{"compound": "BaLa3Pd", "space_group": "Pm-3m", "method": "LAK", "density of states within about 0.2 eV of the Fermi level [states/eV per atom]": 2.153}